First-principles data

ScZr₂Ga₉ (#123)
functional: r2SCAN
modulus of rigidity: 36.4 GPa
E-modulus: 97.1 GPa
ν: 0.33
D_calc: 6.95 g/cc
K: 97.2 GPa
universal elastic anisotropy index: 0.03

Y₂Pd₂Ag (#127)
functional: r2SCAN
modulus of rigidity: 28.8 GPa
E-modulus: 78.2 GPa
ν: 0.36
D_calc: 7.72 g/cc
K: 90.8 GPa
universal elastic anisotropy index: 0.41

C₁₄H₁₆CoN₆O₄S₂ (#2)
functional: r²SCAN+rVV10
modulus of rigidity: 7.6 GPa
E-modulus: 19.5 GPa
ν: 0.29
D_calc: 1.71 g/cc
K: 14.4 GPa
universal elastic anisotropy index: 2.5

WRh₅Zn₄ (#123)
functional: r2SCAN
modulus of rigidity: 84.3 GPa
E-modulus: 224 GPa
ν: 0.33
D_calc: 11.8 g/cc
K: 216 GPa
universal elastic anisotropy index: 1.9

BaCaPtGa (#38)
functional: r2SCAN
modulus of rigidity: 15.5 GPa
E-modulus: 39.0 GPa
ν: 0.26
D_calc: 6.09 g/cc
K: 25.8 GPa
universal elastic anisotropy index: 0.59

SrNi (#63)
functional: r2SCAN
modulus of rigidity: 17.4 GPa
E-modulus: 44.5 GPa
ν: 0.28
D_calc: 4.71 g/cc
K: 30.4 GPa
universal elastic anisotropy index: 2.1

CuNiCoF6 (C2/c)
functional: r²SCAN+U
modulus of rigidity: 34.0 GPa
E-modulus: 91.3 GPa
ν: 0.34
D_calc: 4.85 g/cc
K: 93.8 GPa
universal elastic anisotropy index: 0.40

Rb₂Nb₆VCl₁₈ (#148)
functional: r²SCAN+U
modulus of rigidity: 19.7 GPa
E-modulus: 48.2 GPa
ν: 0.23
D_calc: 3.75 g/cc
K: 28.9 GPa
universal elastic anisotropy index: 0.26

ordered SrGa₁.₅Al₀.₅ (#187)
functional: r2SCAN
modulus of rigidity: 34.9 GPa
E-modulus: 83.7 GPa
ν: 0.20
D_calc: 4.34 g/cc
K: 44.9 GPa
universal elastic anisotropy index: 0.27

CaAuGa (#187)
functional: r2SCAN
modulus of rigidity: 31.7 GPa
E-modulus: 81.4 GPa
ν: 0.28
D_calc: 7.78 g/cc
K: 54.5 GPa
universal elastic anisotropy index: 0.78

ZrMoGe (#62)
functional: r2SCAN
modulus of rigidity: 96.5 GPa
E-modulus: 245 GPa
ν: 0.27
D_calc: 8.23 g/cc
K: 178 GPa
universal elastic anisotropy index: 0.50

Co3Ga (Pmmn)
functional: r2SCAN
modulus of rigidity: 59.7 GPa
E-modulus: 162 GPa
ν: 0.36
D_calc: 9.01 g/cc
K: 191 GPa
universal elastic anisotropy index: 1.0